DFT results

GGA-PBEsol gives FrAsH (#12) a formation energy per atom of -0.25 eV/atom. LDA gives HgGaSbTe (R3m) (remark: doubtful: it includes the strain energy of another functional's geometry) a formation energy per atom of -0.10 eV/atom. GGA-PBEsol predicts that CdSnAsSb (#9) has a formation energy per atom of -0.03 eV/atom. r²SCAN predicts that V2MoPd (P4/mmm) has a formation energy per atom of -0.11 eV/atom. GGA-PBEsol predicts that Sr2Sb2O4BrCl (#6) has a formation energy per atom of -2.13 eV/atom. r²SCAN gives VFe2Pd4Pt2 (#12) (remark: doubtful) a formation energy per atom of -0.31 eV/atom. BEEF-vdW predicts that ZrNbSn2Te8 (#6) (remark: doubtful: it includes the strain energy of another functional's geometry) has a formation energy per atom of -0.32 eV/atom. PET-OMat-S (machine-learned potential) predicts that Zr6PdIn (#139) has a formation energy per atom of -0.22 eV/atom. GGA-PBEsol predicts that MgHf4N5 (#87) has a formation energy per atom of -1.87 eV/atom. SevenNet-0+D3(BJ) (machine-learned potential) gives Sb6SSe3Te5 (#8) a formation energy per atom of -0.22 eV/atom. GGA-PBEsol predicts that Ru4Co3Ir5 (C2) has a formation energy per atom of 0.02 eV/atom. LDA gives Hf5ZrVN7 (#160) (remark: not the ground state; doubtful: it includes the strain energy of another functional's geometry) a formation energy per atom of -2.06 eV/atom. SCAN+rVV10 gives Cs2KLi3Se3O12 (Imm2) (remark: doubtful: it includes the strain energy of another functional's geometry) a formation energy per atom of -1.61 eV/atom. GGA-PBEsol gives Ba2CuSi3 (#69) a formation energy per atom of -0.47 eV/atom. r2SCAN+SOC predicts that Sr3InAlSi2 (#44) (remark: doubtful: it includes the strain energy of another functional's geometry) has a formation energy per atom of -0.50 eV/atom. HSE06+D3(BJ) gives NbSn2Te3SSe2 (#8) (remark: doubtful: it includes the strain energy of another functional's geometry) a formation energy per atom of -0.39 eV/atom.